When the aqueous [Ce(C₃H₆NO₂)(H₂O)₆]²⁺ ion (distorted dodecahedral, doublet, ligand bound by 2 carboxyl O; ligand, in any protonation state: β-alaninate) is calculated with ωB97M-V/SMD//B3LYP-D4 with no outer waters, the Ce–O(carboxyl) Wiberg bond index is 0.34, the smallest WBI between Ce and a coordinated water molecule is 0.30 and the maximum Ce–OH₂ Wiberg bond index is 0.36.